DFT results

Q: What does AM05 give for L12 Ir3Nb (+0.75% equibiaxial strain in (001))?
A: The electronic density of states near the Fermi level (within about 0.2 eV) is 0.406 states/eV per atom, the mean magnitude of the group velocity on the Fermi surface is 5.958 10⁵ m/s, the strain-induced change in total energy is 3.028 meV per atom and the mean in-plane normal stress in the tension-positive convention is 4.499 GPa.

Q: What does LDA give for ordered Si0.5Ge0.5 in P63/mmc?
A: The electronic density of states near the Fermi level (within about 0.2 eV) is 0.369 states/eV per atom and the mean magnitude of the group velocity on the Fermi surface is 11.09 10⁵ m/s.

Task: estimate the optB86b-vdW result for WCu6Sn intermetallic in P4/mmm.
Answer: electronic density of states near the Fermi level (within about 0.2 eV) 0.366 states/eV per atom

Task: estimate the PET-MAD-S 1.6 (machine-learned potential) result for Ag2HPS4 in P1 (remark: without LO-TO splitting).
Answer: highest phonon wavenumber at q = 0 (without LO–TO splitting) 2539 cm^-1